Relaxed structures from a DFT study of Al(CH3)2 adsorbed on Al/Sc-terminated Al3Sc(111) precovered with 3.0 (Cp) per nm²

They can include metastable forms and reference structures, such as a clean host or a free molecule. Learned potentials proposed many of the starting structures, and made any amorphous part.

A slab (Al85C32H36Sc28), relaxed in rev-vdW-DF2 with the first 56 atoms held:
181
Lattice="15.3199 0 0 -7.66 13.2674 0 0 0 25" pbc="T T F"
Sc 0 0 6
Al 7.66 0 6
Al 2.736 0.948 6
Al 10.396 0.948 6
Sc 5.471 1.895 6
Al 13.131 1.895 6
Al 0.547 2.843 6
Al 8.207 2.843 6
Al 3.283 3.791 6
Sc 10.943 3.791 6
Al -1.641 4.738 6
Al 6.019 4.738 6
Sc 1.094 5.686 6
Al 8.754 5.686 6
Al -3.83 6.634 6
Al 3.83 6.634 6
Al -1.094 7.581 6
Sc 6.566 7.581 6
Al 1.641 8.529 6
Al 9.301 8.529 6
Sc -3.283 9.477 6
Al 4.377 9.477 6
Al -0.547 10.424 6
Al 7.113 10.424 6
Al -5.471 11.372 6
Sc 2.189 11.372 6
Al -2.736 12.32 6
Al 4.924 12.32 6
Al 6.019 0.316 8.364
Al 13.678 0.316 8.364
Al 1.094 1.264 8.364
Sc 8.754 1.264 8.364
Al 3.83 2.211 8.364
Al 11.49 2.211 8.364
Sc -1.094 3.159 8.364
Al 6.566 3.159 8.364
Al 1.641 4.107 8.364
Al 9.301 4.107 8.364
Sc 4.377 5.054 8.364
Al 12.037 5.054 8.364
Al -0.547 6.002 8.364
Al 7.113 6.002 8.364
Al 2.189 6.95 8.364
Sc 9.848 6.95 8.364
Al -2.736 7.897 8.364
Al 4.924 7.897 8.364
Sc 0 8.845 8.364
Al 7.66 8.845 8.364
Al -4.924 9.793 8.364
Al 2.736 9.793 8.364
Al -2.189 10.74 8.364
Sc 5.471 10.74 8.364
Al 0.547 11.688 8.364
Al 8.207 11.688 8.364
Sc -4.377 12.636 8.364
Al 3.283 12.636 8.364
Sc 12.046 0.611 10.74
Sc 2.204 2.544 10.74
Sc 7.676 4.416 10.685
Sc -2.206 6.324 10.714
Sc 3.271 8.213 10.681
Sc 8.768 10.132 10.68
Sc -1.09 12.004 10.687
Al -6.012 12.968 10.735
Al 4.394 0.666 10.786
Al 7.087 1.581 10.796
Al 9.865 2.553 10.795
Al 4.949 3.499 10.849
Al 12.567 3.485 10.841
Al 0.009 4.446 10.841
Al 2.722 5.407 10.796
Al 10.377 5.375 10.836
Al 5.503 6.342 10.801
Al 0.548 7.26 10.806
Al 8.188 7.29 10.771
Al -4.392 8.241 10.814
Al 6.036 9.145 10.816
Al -1.661 9.177 10.793
Al 1.117 10.149 10.762
Al 3.84 11.031 10.837
Al -3.821 11.064 10.804
Al 6.573 11.978 10.757
Al 1.641 12.953 10.824
Al -0.571 1.667 10.859
Al 10.319 1.02 13.042
Al 8.15 2.783 13.042
Al 3.299 3.96 13.041
Al -1.085 7.659 13.04
Al 1.606 8.632 12.989
Al -5.463 11.438 13.042
Al -2.765 12.398 13.035
Al 7.631 0.06 13.122
Al 2.718 0.868 13.069
Al -1.622 4.692 13.12
Al 8.639 5.845 13.08
Al 4.009 6.691 13.119
Al 11.405 6.701 13.065
Al 9.209 8.499 13.112
Al 4.494 9.4 13.123
Al -0.482 10.406 13.05
Al 5.036 12.228 13.078
Sc 0.008 0 13.18
Al 13.073 1.868 13.245
Al 0.618 2.886 13.247
Al 6.059 4.909 13.15
Al 7.104 10.37 13.162
Sc 10.858 3.852 13.62
Sc 1.114 5.8 13.649
Sc -3.288 9.546 13.576
Sc 2.254 11.43 13.593
Sc 5.383 1.972 13.664
Sc 6.61 7.678 14.378
H 8.009 12.149 15.192
Al -0.533 1.618 15.359
H 2.893 2.878 15.594
H 8.46 4.828 15.618
C 1.913 7.131 15.645
H 2.552 8.004 15.56
C 3.919 2.526 15.677
C 9.471 4.427 15.666
C 0.493 7.129 15.721
H -0.15 8.002 15.689
C -4.318 10.378 15.741
C -2.988 10.882 15.72
C 3.624 11.874 15.689
H 4.674 12.164 15.715
C 2.517 12.764 15.734
H 10.24 0.576 15.785
C 4.309 1.169 15.832
H 9.107 2.229 15.83
C 9.812 3.054 15.79
C 5.085 3.33 15.794
H 5.12 4.414 15.775
C 10.673 5.182 15.769
H 10.75 6.264 15.796
C -4.242 8.965 15.843
C -2.1 9.783 15.809
C 3.119 10.549 15.806
H -5.226 10.977 15.798
H -2.698 11.927 15.757
C 7.763 13.016 15.841
H 3.625 0.325 15.88
C 11.745 4.274 15.941
H 3.396 5.488 15.941
C 2.361 5.798 15.855
H 10.23 8.298 15.944
C -2.872 8.592 15.875
H 3.718 9.65 15.886
H -1.022 9.864 15.906
C 1.71 10.625 15.931
C 1.333 11.989 15.878
C 5.713 1.137 16.03
C 6.191 2.474 16.008
C 11.216 2.958 15.955
C 1.223 4.978 16.043
C 0.07 5.801 15.957
H -2.489 7.584 16.019
H 0.328 12.377 16.012
H 11.786 2.052 16.135
H -2.536 4.532 16.097
H -0.955 5.488 16.116
H 1.053 9.783 16.115
H 7.208 2.796 16.204
H 6.309 0.257 16.252
H 1.224 3.923 16.291
H 8.334 9.533 16.347
C 7.576 8.76 16.427
H 5.706 9.962 16.418
C 6.179 8.985 16.465
H 6.972 12.648 16.52
H -6.657 13.196 16.454
H 8.76 6.869 16.621
C 7.798 7.366 16.559
C 5.532 7.731 16.624
C 6.536 6.73 16.681
H 4.464 7.565 16.738
H 6.378 5.669 16.858
C -0.815 2.431 17.143
H -1.063 3.496 17.199
H 13.707 1.875 17.664
H 0.106 2.275 17.733

A slab (Al85C32H36Sc28), relaxed in rev-vdW-DF2 with the first 56 atoms held:
181
Lattice="15.3199 0 0 -7.66 13.2674 0 0 0 25" pbc="T T F"
Sc 0 0 6
Al 7.66 0 6
Al 2.736 0.948 6
Al 10.396 0.948 6
Sc 5.471 1.895 6
Al 13.131 1.895 6
Al 0.547 2.843 6
Al 8.207 2.843 6
Al 3.283 3.791 6
Sc 10.943 3.791 6
Al -1.641 4.738 6
Al 6.019 4.738 6
Sc 1.094 5.686 6
Al 8.754 5.686 6
Al -3.83 6.634 6
Al 3.83 6.634 6
Al -1.094 7.581 6
Sc 6.566 7.581 6
Al 1.641 8.529 6
Al 9.301 8.529 6
Sc -3.283 9.477 6
Al 4.377 9.477 6
Al -0.547 10.424 6
Al 7.113 10.424 6
Al -5.471 11.372 6
Sc 2.189 11.372 6
Al -2.736 12.32 6
Al 4.924 12.32 6
Al 6.019 0.316 8.364
Al 13.678 0.316 8.364
Al 1.094 1.264 8.364
Sc 8.754 1.264 8.364
Al 3.83 2.211 8.364
Al 11.49 2.211 8.364
Sc -1.094 3.159 8.364
Al 6.566 3.159 8.364
Al 1.641 4.107 8.364
Al 9.301 4.107 8.364
Sc 4.377 5.054 8.364
Al 12.037 5.054 8.364
Al -0.547 6.002 8.364
Al 7.113 6.002 8.364
Al 2.189 6.95 8.364
Sc 9.848 6.95 8.364
Al -2.736 7.897 8.364
Al 4.924 7.897 8.364
Sc 0 8.845 8.364
Al 7.66 8.845 8.364
Al -4.924 9.793 8.364
Al 2.736 9.793 8.364
Al -2.189 10.74 8.364
Sc 5.471 10.74 8.364
Al 0.547 11.688 8.364
Al 8.207 11.688 8.364
Sc -4.377 12.636 8.364
Al 3.283 12.636 8.364
Sc 12.046 0.607 10.74
Sc 2.202 2.541 10.74
Sc 7.675 4.413 10.685
Sc -2.206 6.323 10.715
Sc 3.27 8.21 10.681
Sc 8.769 10.129 10.68
Sc -1.09 12.002 10.685
Al -6.013 12.964 10.733
Al 4.393 0.661 10.789
Al 7.086 1.577 10.794
Al 9.864 2.551 10.794
Al 4.948 3.496 10.848
Al 12.566 3.482 10.841
Al 0.007 4.444 10.844
Al 2.723 5.404 10.799
Al 10.376 5.37 10.832
Al 5.503 6.338 10.805
Al 0.547 7.257 10.805
Al 8.187 7.286 10.768
Al -4.392 8.238 10.814
Al 6.037 9.142 10.813
Al -1.66 9.175 10.795
Al 1.115 10.145 10.765
Al 3.84 11.027 10.836
Al -3.82 11.059 10.801
Al 6.574 11.975 10.754
Al 1.641 12.95 10.821
Al -0.572 1.664 10.859
Al 10.317 1.015 13.04
Al 8.145 2.776 13.041
Al 3.3 3.951 13.042
Al -1.082 7.655 13.041
Al 1.604 8.625 12.991
Al -5.461 11.433 13.041
Al -2.766 12.379 13.034
Al 7.636 0.05 13.119
Al 2.715 0.861 13.065
Al -1.627 4.687 13.123
Al 8.633 5.839 13.076
Al 4.005 6.683 13.119
Al 11.399 6.689 13.06
Al 9.198 8.491 13.108
Al 4.497 9.387 13.118
Al -0.485 10.405 13.058
Al 5.039 12.221 13.073
Al 13.07 1.862 13.245
Al 0.614 2.878 13.246
Al 6.054 4.896 13.156
Al 7.104 10.36 13.167
Sc -7.652 13.26 13.178
Sc 10.852 3.844 13.621
Sc 1.112 5.79 13.649
Sc -3.294 9.531 13.578
Sc 2.26 11.424 13.585
Sc 5.38 1.954 13.658
Sc 6.602 7.662 14.384
H 8.02 12.144 15.192
Al -0.54 1.605 15.358
H 2.89 2.837 15.596
H 8.417 4.761 15.603
H 2.544 7.984 15.57
C 3.914 2.479 15.677
C 9.438 4.386 15.658
C 0.491 7.101 15.732
C 1.91 7.107 15.652
H -0.155 7.972 15.706
C -4.341 10.343 15.741
C -3.005 10.833 15.742
C 3.668 11.824 15.665
H 4.729 12.073 15.689
C 2.596 12.754 15.719
H 3.61 0.276 15.846
H 10.363 0.564 15.768
C 4.297 1.118 15.81
H 9.134 2.179 15.83
C 9.816 3.023 15.79
C 5.083 3.276 15.807
H 5.122 4.36 15.803
C 10.618 5.174 15.763
H 10.665 6.258 15.782
C -4.281 8.928 15.825
C -2.13 9.723 15.826
C 3.115 10.519 15.79
H -5.243 10.95 15.796
H -2.705 11.873 15.791
C 7.765 13.008 15.843
C 11.713 4.298 15.945
H 3.4 5.467 15.932
C 2.363 5.775 15.852
H 10.181 8.271 15.91
C -2.915 8.54 15.868
H 3.683 9.599 15.87
H -1.052 9.792 15.932
C 1.712 10.648 15.931
C 1.386 12.026 15.879
C 5.701 1.077 16.009
C 6.185 2.412 16.009
C 11.221 2.968 15.963
C 1.229 4.95 16.038
C 0.074 5.769 15.96
H -2.543 7.526 16.002
H 0.398 12.453 16.021
H -2.577 4.589 16.107
H -0.949 5.45 16.119
H 1.024 9.83 16.121
H 6.293 0.19 16.217
H 11.816 2.08 16.15
H 7.205 2.724 16.209
H 1.233 3.893 16.279
C 7.547 8.733 16.445
H 8.299 9.514 16.376
H 5.666 9.916 16.445
C 6.149 8.944 16.481
H 6.976 12.632 16.518
H -6.657 13.193 16.459
H 8.748 6.849 16.628
C 7.782 7.34 16.565
C 5.513 7.682 16.626
C 6.527 6.69 16.677
H 4.446 7.505 16.736
H 6.379 5.626 16.843
C -0.831 2.42 17.14
H -1.117 3.475 17.188
H 13.714 1.84 17.669
H 0.097 2.299 17.724

A slab (Al85C32H36Sc28), relaxed in rev-vdW-DF2 with the first 56 atoms held:
181
Lattice="15.3199 0 0 -7.66 13.2674 0 0 0 25" pbc="T T F"
Sc 0 0 6
Al 7.66 0 6
Al 2.736 0.948 6
Al 10.396 0.948 6
Sc 5.471 1.895 6
Al 13.131 1.895 6
Al 0.547 2.843 6
Al 8.207 2.843 6
Al 3.283 3.791 6
Sc 10.943 3.791 6
Al -1.641 4.738 6
Al 6.019 4.738 6
Sc 1.094 5.686 6
Al 8.754 5.686 6
Al -3.83 6.634 6
Al 3.83 6.634 6
Al -1.094 7.581 6
Sc 6.566 7.581 6
Al 1.641 8.529 6
Al 9.301 8.529 6
Sc -3.283 9.477 6
Al 4.377 9.477 6
Al -0.547 10.424 6
Al 7.113 10.424 6
Al -5.471 11.372 6
Sc 2.189 11.372 6
Al -2.736 12.32 6
Al 4.924 12.32 6
Al 6.019 0.316 8.364
Al 13.678 0.316 8.364
Al 1.094 1.264 8.364
Sc 8.754 1.264 8.364
Al 3.83 2.211 8.364
Al 11.49 2.211 8.364
Sc -1.094 3.159 8.364
Al 6.566 3.159 8.364
Al 1.641 4.107 8.364
Al 9.301 4.107 8.364
Sc 4.377 5.054 8.364
Al 12.037 5.054 8.364
Al -0.547 6.002 8.364
Al 7.113 6.002 8.364
Al 2.189 6.95 8.364
Sc 9.848 6.95 8.364
Al -2.736 7.897 8.364
Al 4.924 7.897 8.364
Sc 0 8.845 8.364
Al 7.66 8.845 8.364
Al -4.924 9.793 8.364
Al 2.736 9.793 8.364
Al -2.189 10.74 8.364
Sc 5.471 10.74 8.364
Al 0.547 11.688 8.364
Al 8.207 11.688 8.364
Sc -4.377 12.636 8.364
Al 3.283 12.636 8.364
Sc 12.045 0.609 10.737
Sc 2.203 2.541 10.741
Sc 7.676 4.414 10.684
Sc -2.206 6.321 10.714
Sc 3.27 8.211 10.682
Sc 8.767 10.128 10.68
Sc -1.09 12.001 10.687
Al -6.013 12.963 10.735
Al 4.393 0.661 10.791
Al 7.085 1.578 10.792
Al 9.863 2.548 10.798
Al 4.949 3.496 10.849
Al 12.565 3.482 10.837
Al 0.007 4.442 10.842
Al 2.723 5.404 10.798
Al 10.377 5.371 10.833
Al 5.502 6.339 10.806
Al 0.547 7.254 10.8
Al 8.187 7.286 10.773
Al -4.393 8.236 10.818
Al 6.035 9.142 10.815
Al -1.664 9.172 10.791
Al 1.115 10.144 10.764
Al 3.838 11.029 10.837
Al -3.822 11.06 10.803
Al 6.568 11.973 10.76
Al 1.64 12.948 10.82
Al -0.571 1.662 10.858
Al 10.316 1.001 13.04
Al 8.142 2.777 13.037
Al 3.301 3.951 13.042
Al -1.083 7.651 13.036
Al 1.598 8.615 12.986
Al -0.493 10.396 13.046
Al -5.461 11.43 13.043
Al -2.768 12.383 13.039
Al 7.631 0.056 13.118
Al 2.714 0.861 13.068
Al -1.63 4.683 13.119
Al 8.642 5.836 13.082
Al 4.003 6.684 13.123
Al 11.402 6.683 13.068
Al 9.207 8.493 13.11
Al 4.493 9.397 13.123
Al 5.025 12.225 13.085
Al 13.075 1.862 13.239
Al 0.611 2.872 13.245
Al 6.058 4.897 13.154
Al 7.1 10.362 13.161
Sc -7.655 13.258 13.18
Sc 10.853 3.834 13.616
Sc 1.109 5.782 13.645
Sc -3.29 9.531 13.58
Sc 2.24 11.413 13.595
Sc 5.38 1.959 13.667
Sc 6.607 7.666 14.367
H 8.003 12.129 15.187
Al -0.541 1.598 15.362
H 2.871 2.816 15.591
H 8.468 4.821 15.621
H 2.537 7.96 15.583
C 3.902 2.48 15.678
C 9.469 4.396 15.667
C 0.475 7.085 15.724
C 1.896 7.088 15.658
H -0.17 7.955 15.696
C -2.993 10.837 15.742
C 3.557 11.864 15.721
H 10.09 0.519 15.838
C 4.312 1.128 15.828
H 9.051 2.205 15.779
C 9.777 3.012 15.76
C 5.055 3.301 15.801
H 5.076 4.385 15.784
C 10.688 5.12 15.793
H 10.79 6.199 15.842
C -4.25 8.919 15.835
C -2.106 9.735 15.819
C -4.324 10.334 15.752
C 3.105 10.518 15.802
H -5.231 10.933 15.81
H -2.701 11.88 15.79
H 4.595 12.195 15.757
C 2.415 12.706 15.769
C 7.758 12.995 15.838
H 3.64 0.274 15.87
C 11.178 2.88 15.931
C 11.736 4.183 15.95
C 0.052 5.753 15.945
C 2.343 5.755 15.86
H 10.221 8.251 15.924
C -2.881 8.545 15.867
H 3.738 9.639 15.869
H -1.028 9.814 15.92
C 1.693 10.534 15.906
C 1.262 11.883 15.876
C 5.716 1.117 16.03
C 6.173 2.461 16.015
C 1.205 4.931 16.033
H 3.378 5.444 15.951
H -2.499 7.535 15.999
H 0.239 12.225 16.002
H 11.724 1.956 16.093
H -2.539 4.411 16.119
H -0.975 5.439 16.093
H 1.066 9.664 16.067
H 6.327 0.246 16.249
H 7.184 2.799 16.216
H 1.206 3.875 16.274
H 8.338 9.503 16.348
C 7.575 8.733 16.422
H 5.712 9.944 16.416
C 7.792 7.338 16.547
C 6.18 8.964 16.46
H 6.967 12.625 16.516
H -6.661 13.174 16.451
H 8.753 6.837 16.607
C 5.527 7.712 16.611
C 6.527 6.706 16.664
H 4.458 7.549 16.723
H 6.364 5.645 16.834
C -0.823 2.398 17.152
H -1.029 3.471 17.222
H 13.669 1.866 17.652
H 0.081 2.195 17.752

A slab (Al85C32H36Sc28), relaxed in rev-vdW-DF2 with the first 56 atoms held:
181
Lattice="15.3199 0 0 -7.66 13.2674 0 0 0 25" pbc="T T F"
Sc 0 0 6
Al 7.66 0 6
Al 2.736 0.948 6
Al 10.396 0.948 6
Sc 5.471 1.895 6
Al 13.131 1.895 6
Al 0.547 2.843 6
Al 8.207 2.843 6
Al 3.283 3.791 6
Sc 10.943 3.791 6
Al -1.641 4.738 6
Al 6.019 4.738 6
Sc 1.094 5.686 6
Al 8.754 5.686 6
Al -3.83 6.634 6
Al 3.83 6.634 6
Al -1.094 7.581 6
Sc 6.566 7.581 6
Al 1.641 8.529 6
Al 9.301 8.529 6
Sc -3.283 9.477 6
Al 4.377 9.477 6
Al -0.547 10.424 6
Al 7.113 10.424 6
Al -5.471 11.372 6
Sc 2.189 11.372 6
Al -2.736 12.32 6
Al 4.924 12.32 6
Al 6.019 0.316 8.364
Al 13.678 0.316 8.364
Al 1.094 1.264 8.364
Sc 8.754 1.264 8.364
Al 3.83 2.211 8.364
Al 11.49 2.211 8.364
Sc -1.094 3.159 8.364
Al 6.566 3.159 8.364
Al 1.641 4.107 8.364
Al 9.301 4.107 8.364
Sc 4.377 5.054 8.364
Al 12.037 5.054 8.364
Al -0.547 6.002 8.364
Al 7.113 6.002 8.364
Al 2.189 6.95 8.364
Sc 9.848 6.95 8.364
Al -2.736 7.897 8.364
Al 4.924 7.897 8.364
Sc 0 8.845 8.364
Al 7.66 8.845 8.364
Al -4.924 9.793 8.364
Al 2.736 9.793 8.364
Al -2.189 10.74 8.364
Sc 5.471 10.74 8.364
Al 0.547 11.688 8.364
Al 8.207 11.688 8.364
Sc -4.377 12.636 8.364
Al 3.283 12.636 8.364
Sc 12.046 0.616 10.729
Sc 2.219 2.519 10.727
Al 9.862 2.537 10.739
Sc 7.683 4.425 10.678
Sc -2.208 6.301 10.7
Sc 3.239 8.212 10.697
Sc 8.744 10.126 10.663
Sc -1.083 12.013 10.676
Al 4.411 0.618 10.82
Al -0.52 1.563 10.845
Al 7.108 1.593 10.787
Al 4.959 3.482 10.811
Al 0.025 4.42 10.841
Al 2.736 5.392 10.816
Al 10.378 5.425 10.803
Al 5.507 6.336 10.755
Al 0.519 7.253 10.823
Al 6.005 9.117 10.773
Al -1.669 9.165 10.815
Al 1.08 10.153 10.792
Al -3.801 11.022 10.758
Al 3.826 11.027 10.835
Al 6.595 11.998 10.812
Al -6.01 12.928 10.831
Al 1.661 12.938 10.788
Al 12.669 3.451 10.857
Al 8.202 7.293 10.877
Al -4.389 8.245 10.881
Al 7.693 0.047 12.998
Al 8.257 2.828 13.046
Al 3.36 3.868 13.043
Al 4.031 6.666 13.042
Al 1.55 8.649 13.012
Al 7.067 10.219 13.047
Al -5.302 11.228 13.045
Al 5.005 12.217 13.041
Al 2.79 0.847 13.058
Al 10.337 1.028 13.053
Al 6.049 4.866 13.086
Al -1.155 7.646 13.08
Al -2.756 12.182 13.116
Al 13.129 1.821 13.234
Al 0.519 2.853 13.155
Sc 10.942 3.806 13.191
Al -1.627 4.798 13.208
Al 8.731 5.738 13.194
Al 11.437 6.665 13.191
Al 9.288 8.529 13.245
Al 4.466 9.4 13.151
Al -0.618 10.382 13.151
Sc 5.482 1.895 13.542
Sc 1.176 5.779 13.555
Sc 2.22 11.436 13.608
Sc -7.593 13.151 13.585
Sc -3.266 9.397 14.236
Sc 6.609 7.534 14.322
H 9.821 3.991 15.241
Al 12.638 3.466 15.347
H 2.677 8.043 15.407
H 8.427 10.553 15.429
C 2.089 7.133 15.506
C 8.169 11.604 15.546
H 3.687 5.596 15.637
C 2.627 5.824 15.635
H 9.624 0.678 15.718
C 6.692 1.548 15.743
C 6.242 2.892 15.735
C 0.685 7.047 15.705
H -0.003 7.884 15.732
C 6.859 12.118 15.728
C 3.379 12.232 15.736
H -5.153 12.576 15.693
C -6.235 12.681 15.686
C 2.112 12.868 15.714
C 5.557 0.699 15.769
H 7.728 1.238 15.812
C 4.398 1.52 15.799
C 4.82 2.872 15.782
H 6.882 3.769 15.789
H 5.954 11.52 15.755
C 1.111 11.866 15.839
H 4.328 12.76 15.754
H -2.083 12.882 15.826
C 0.676 0.594 15.934
H 3.374 1.185 15.926
H 4.168 3.73 15.898
C 10.715 3.825 15.877
C 1.556 4.929 15.894
C 0.359 5.692 15.941
C 3.167 10.835 15.891
H 0.041 12.031 15.933
C 14.621 0.24 15.967
H 3.942 10.08 16.01
C 1.769 10.613 15.957
H 1.08 1.583 16.136
H 1.645 3.866 16.1
H 1.286 9.659 16.14
H 13.801 0.912 16.19
H -0.628 5.308 16.17
H -2.005 7.209 16.184
H 10.654 7.401 16.276
C -2.56 8.138 16.277
C -3.973 8.238 16.33
H 8.293 5.78 16.386
C 7.53 6.555 16.422
C -2.02 9.444 16.409
H -0.968 9.712 16.446
H 10.458 2.967 16.524
H 10.786 4.718 16.522
H 5.627 5.389 16.516
C 6.127 6.351 16.477
C 7.765 7.952 16.479
H 8.736 8.431 16.491
C -4.308 9.607 16.498
C -3.103 10.35 16.546
C 5.498 7.618 16.568
C 6.511 8.609 16.568
H -5.299 10.025 16.636
H 4.432 7.79 16.682
H 6.362 9.678 16.678
H -3.032 11.417 16.731
H -0.649 3.073 17.016
C -1.725 3.281 17.073
H 13.125 2.471 17.657
H -1.861 4.202 17.665

A slab (Al84C30H30Sc28), relaxed in rev-vdW-DF2 with the first 56 atoms held:
172
Lattice="15.3199 0 0 -7.66 13.2674 0 0 0 25" pbc="T T F"
Sc 0 0 6
Al 7.66 0 6
Al 2.736 0.948 6
Al 10.396 0.948 6
Sc 5.471 1.895 6
Al 13.131 1.895 6
Al 0.547 2.843 6
Al 8.207 2.843 6
Al 3.283 3.791 6
Sc 10.943 3.791 6
Al -1.641 4.738 6
Al 6.019 4.738 6
Sc 1.094 5.686 6
Al 8.754 5.686 6
Al -3.83 6.634 6
Al 3.83 6.634 6
Al -1.094 7.581 6
Sc 6.566 7.581 6
Al 1.641 8.529 6
Al 9.301 8.529 6
Sc -3.283 9.477 6
Al 4.377 9.477 6
Al -0.547 10.424 6
Al 7.113 10.424 6
Al -5.471 11.372 6
Sc 2.189 11.372 6
Al -2.736 12.32 6
Al 4.924 12.32 6
Al 6.019 0.316 8.364
Al 13.678 0.316 8.364
Al 1.094 1.264 8.364
Sc 8.754 1.264 8.364
Al 3.83 2.211 8.364
Al 11.49 2.211 8.364
Sc -1.094 3.159 8.364
Al 6.566 3.159 8.364
Al 1.641 4.107 8.364
Al 9.301 4.107 8.364
Sc 4.377 5.054 8.364
Al 12.037 5.054 8.364
Al -0.547 6.002 8.364
Al 7.113 6.002 8.364
Al 2.189 6.95 8.364
Sc 9.848 6.95 8.364
Al -2.736 7.897 8.364
Al 4.924 7.897 8.364
Sc 0 8.845 8.364
Al 7.66 8.845 8.364
Al -4.924 9.793 8.364
Al 2.736 9.793 8.364
Al -2.189 10.74 8.364
Sc 5.471 10.74 8.364
Al 0.547 11.688 8.364
Al 8.207 11.688 8.364
Sc -4.377 12.636 8.364
Al 3.283 12.636 8.364
Sc 12.046 0.62 10.732
Sc 2.207 2.549 10.742
Sc 7.67 4.411 10.677
Sc -2.202 6.32 10.714
Sc 3.279 8.225 10.69
Sc 8.769 10.125 10.697
Sc -1.096 11.999 10.696
Al -5.978 12.955 10.743
Al 4.387 0.661 10.799
Al -0.552 1.627 10.757
Al 7.089 1.574 10.798
Al 9.861 2.535 10.808
Al 4.951 3.495 10.835
Al 12.57 3.473 10.812
Al 0.011 4.429 10.826
Al 2.734 5.412 10.808
Al 10.38 5.362 10.835
Al 5.492 6.348 10.817
Al 0.554 7.243 10.778
Al 8.193 7.273 10.814
Al -4.394 8.22 10.839
Al 6.052 9.135 10.812
Al -1.666 9.169 10.784
Al 1.117 10.13 10.779
Al -3.826 11.053 10.81
Al 6.546 11.95 10.769
Al 1.64 12.929 10.797
Al 3.845 11.041 10.852
Al 10.308 0.918 13.03
Al 8.178 2.783 13.032
Al 3.325 3.946 13.042
Al -1.062 7.647 13.021
Al 1.586 8.54 12.996
Al -0.497 10.381 13.025
Al -2.787 12.38 13.045
Sc -7.652 13.263 13.041
Al 7.658 0.039 13.114
Al 2.684 0.883 13.129
Al 13.224 1.88 13.146
Al -1.643 4.671 13.065
Al 6.056 4.896 13.121
Al 8.709 5.766 13.135
Al 11.409 6.632 13.106
Al 9.236 8.484 13.111
Al 4.532 9.409 13.113
Al -5.494 11.444 13.125
Al 0.511 2.803 13.177
Al 3.965 6.686 13.169
Al 5.026 12.283 13.158
Al 7.128 10.427 13.259
Sc 5.411 1.956 13.62
Sc 10.925 3.744 13.603
Sc 1.074 5.707 13.62
Sc -3.278 9.509 13.574
Sc 2.23 11.352 13.606
Sc 6.641 7.623 14.28
H 9.101 2.082 15.716
C 4.002 2.383 15.696
C 11.315 2.417 15.738
H 2.941 2.621 15.672
C 9.939 2.773 15.728
C 5.082 3.305 15.744
H 5.003 4.388 15.724
C 3.09 10.304 15.743
C -2.885 10.77 15.745
C 4.537 1.077 15.848
H 11.729 1.411 15.755
C 9.848 4.183 15.841
C -0.215 5.547 15.803
C 1.784 6.677 15.837
C 0.374 6.834 15.777
H -0.174 7.768 15.808
C -2.824 8.476 15.834
C -4.184 8.881 15.845
H 3.774 9.461 15.75
C -2.023 9.647 15.783
C 1.677 10.217 15.798
C -4.227 10.298 15.785
C 3.448 11.68 15.813
H -2.561 11.805 15.8
H 3.939 0.176 15.936
C 6.281 2.569 15.91
C 12.07 3.61 15.872
C 0.829 4.586 15.893
C 11.168 4.703 15.933
H 8.925 4.751 15.915
C 2.061 5.288 15.919
H -1.281 5.354 15.853
H -2.461 7.459 15.947
H 2.517 7.475 15.904
H 10.281 8.223 15.944
H 1.111 9.296 15.862
H -0.943 9.694 15.863
H -5.119 10.917 15.865
C 1.154 11.532 15.887
H 4.46 12.072 15.896
C 2.249 12.434 15.905
C 5.945 1.19 15.974
H 0.697 3.512 16.012
H 13.148 3.637 15.991
H 0.107 11.794 16.013
H 9.841 0.235 16.062
H 7.268 2.998 16.051
H 3.042 4.853 16.067
H 11.428 5.745 16.1
H 6.642 0.378 16.167
H 8.32 9.444 16.308
H 8.905 6.801 16.39
C 7.913 7.242 16.403
C 7.609 8.625 16.364
C 6.695 6.526 16.521
C 6.203 8.766 16.457
H 5.675 9.714 16.494
H 6.6 5.448 16.624
C 5.634 7.468 16.555
H 4.58 7.232 16.685
